Computed values

Task: estimate the DFT (PBEsol) result for AgSn in P-3m1 (on the lattice of AgAl).
Answer: lowest zone-center optical phonon frequency (negative if imaginary) 54.30 cm^-1

Q: What does r2SCAN+D3(BJ) give for brucite MgH2O2 in P-3m1 (at 6 GPa)?
A: The unit-cell edge length a is 3.062 angstrom, the lattice constant c is 4.391 angstrom, the theoretical density is 2.717 g cm⁻³, the average nearest-neighbour interatomic distance is 1.180 angstrom, the minimum distance from Mg to its nearest neighbors is 2.048 angstrom and the largest Mg–ligand distance in the first coordination shell is 2.048 angstrom.
As measured, MgH2O2 (brucite, P-3m1) at ambient pressure has a = 3.13, c = 4.74 Å and a density of 2.39 g/cm³ (from specific gravity).